Computed values

According to HSE06 hybrid DFT, S replacing C next to a native C interstitial (S(C)–C(i)) in 4H-SiC (4H polytype, charge +1, spin 1/2, on the hexagonal site of C, about C1 symmetry, nucleus: Si with 4 C at 1.73 to 1.89 Å, 1.73 Å from the atom with the most spin) (remark: the isotropic part lacks core polarization) has an isotropic hyperfine constant a(²⁹Si) of 27.3 MHz and a ²⁹Si anisotropic hyperfine parameter b (with A∥ = a + 2b) of 1.23 MHz.

According to r2SCAN on HSE06 geometries, La replacing Hf next to a missing O atom (La(Hf)–v(O)) in zircon-type HfSiO4 (charge 0, spin 1/2, about Cs symmetry, nucleus: Si with 3 O at 1.61 to 1.62 Å, with the most spin) (remark: this charge is never the stable one; the isotropic part lacks core polarization) has an isotropic hyperfine constant a(²⁹Si) of -566 MHz and a ²⁹Si anisotropic hyperfine parameter b (with A∥ = a + 2b) of -43.6 MHz.

According to HSE06 hybrid DFT, a substitutional Pt atom next to a substitutional Zn atom (Pt(Si)–Zn(Si)) in diamond cubic Si (charge -1, spin 1/2, about Cs symmetry, nucleus: Si with 1 Pt at 2.32 Å and 3 Si at 2.35 to 2.39 Å, 2.32 Å from the atom with the most spin, mean of 2 alike) (remark: sensitive to the k-mesh; rough, as it's sensitive to the k-mesh; the isotropic part lacks core polarization) has an isotropic hyperfine constant a(²⁹Si) of -24.0 MHz and a ²⁹Si anisotropic hyperfine parameter b (with A∥ = a + 2b) of -5.39 MHz.

According to DD-PBE0 on HSE06 geometries, Re replacing Si (Re(Si)) in zinc blende SiGe (F-43m) (an ordered alloy, charge +1, spin 1, about Td symmetry, nucleus: Si with 4 Ge at 2.40 Å, 7.85 Å from the atom with the most spin, mean of 12 alike) (remark: the isotropic part lacks core polarization) has an isotropic hyperfine constant a(²⁹Si) of -0.67 MHz and a ²⁹Si anisotropic hyperfine parameter b (with A∥ = a + 2b) of 0.10 MHz.

At the r2SCAN on HSE06 geometries level, B replacing Si next to Si on the N site (B(Si)–Si(N)) in beta-Si3N4 (charge +1, spin 1/2, on the N site with 3 Si at a mean 1.73 Å, about C1 symmetry, nucleus: Si with 3 N at 1.71 to 1.72 Å and 1 Si at 2.21 Å, 2.21 Å from the atom with the most spin) (remark: the isotropic part lacks core polarization) shows an isotropic hyperfine constant a(²⁹Si) of -24.3 MHz and a ²⁹Si anisotropic hyperfine parameter b (with A∥ = a + 2b) of -4.12 MHz.

According to PBEsol on HSE06 geometries, C on O's site next to interstitial Na in α-quartz SiO2 (P3221) (charge 0, spin 1/2, about C1 symmetry, nucleus: Si with 3 O at 1.61 to 1.62 Å and 1 C at 1.82 Å, 1.82 Å from the atom with the most spin) (remark: the isotropic part lacks core polarization) has an isotropic hyperfine constant a(²⁹Si) of 39.7 MHz and a ²⁹Si anisotropic hyperfine parameter b (with A∥ = a + 2b) of -1.18 MHz.

At the DD-PBE0 on HSE06 geometries level, F on O's site next to Y on Zr's site in ZrSiO4 (I41/amd) (charge +1, spin 1/2, about C1 symmetry, nucleus: Si with 4 O at 1.62 to 1.66 Å, 3.03 Å from the atom with the most spin) (remark: the isotropic part lacks core polarization) shows an isotropic hyperfine constant a(²⁹Si) of 12.3 MHz and a ²⁹Si anisotropic hyperfine parameter b (with A∥ = a + 2b) of -0.54 MHz.